[PBEsol+SOC] UCo₅Si₃ (No. 123), (001) plane strained biaxially by +2.25%, remaining dimensions unchanged (remark: doubtful: a control may not isolate what it is meant to, or may not be quite as described): magnetic moment per atom = 0.61 μB per atom
[r2SCAN meta-GGA] ThCr₂Ge₂ (No. 139), under 5 GPa: magnetic moment per atom = 0.00 μB per atom
[r2SCAN meta-GGA] Y₄FeRuCo₂ (No. 6), (010) plane strained biaxially by +1.5%, remaining dimensions unchanged: magnetic moment per atom = 0.38 μB per atom
[PBEsol+SOC] MoPt₃Co₂ (No. 187): magnetic moment per atom = 0.71 μB per atom